Crystal & Space group & Case & Method & Result \\
\hline
Hf$_{3}$S$_{2}$Se$_{3}$Te & P3m1, trigonal & - & HSE12s+SOC & mean density of states in a window of roughly ±0.2 eV centred on E$_{F}$ 0.153 states/eV per atom \\
SnCd$_{3}$Se$_{2}$Te$_{2}$ & R3m, rhombohedral & - & DFT (r2SCAN) & mean density of states in a window of roughly ±0.2 eV centred on E$_{F}$ 0.134 states/eV per atom \\
GaBiS$_{4}$ & Cmmm, orthorhombic & - & DFT-LDA & mean density of states in a window of roughly ±0.2 eV centred on E$_{F}$ 0.651 states/eV per atom \\
GaB$_{4}$As$_{3}$Sb$_{2}$ & R3m, rhombohedral & - & LAK & mean density of states in a window of roughly ±0.2 eV centred on E$_{F}$ 0.159 states/eV per atom \\
Ta4C & I41/amd & - & DFT (r2SCAN) & mean density of states in a window of roughly ±0.2 eV centred on E$_{F}$ 0.468 states/eV per atom \\
Ti$_{4}$PtAg & P4/mmm, tetragonal & - & DFT-LDA & mean density of states in a window of roughly ±0.2 eV centred on E$_{F}$ 0.620 states/eV per atom \\
NbAl & Cm, monoclinic & - & HISS & mean density of states in a window of roughly ±0.2 eV centred on E$_{F}$ 0.362 states/eV per atom \\
Zr2TiC & P-6m2 & - & hybrid DFT (HSE06) & mean density of states in a window of roughly ±0.2 eV centred on E$_{F}$ 0.414 states/eV per atom \\
ZnSc$_{2}$InN & P4/mmm, tetragonal & fixed MgSc$_{2}$InN cell & N12 & mean density of states in a window of roughly ±0.2 eV centred on E$_{F}$ 0.370 states/eV per atom \\
3R-TaSe2 & R3m & +3% shear strain between [1-100] and [11-20] & HSEsol & mean density of states in a window of roughly ±0.2 eV centred on E$_{F}$ 0.630 states/eV per atom; average band velocity magnitude at E$_{F}$ 3.366 10⁵ m/s \\
Mg$_{3}$Nb$_{2}$ & R$\bar{3}$m, rhombohedral & - & TM & mean density of states in a window of roughly ±0.2 eV centred on E$_{F}$ 0.775 states/eV per atom \\
V$_{2}$CSi & Pmn2$_{1}$, orthorhombic & fixed Mo$_{2}$CSi cell & hybrid DFT (HSE06) & mean density of states in a window of roughly ±0.2 eV centred on E$_{F}$ 0.363 states/eV per atom \\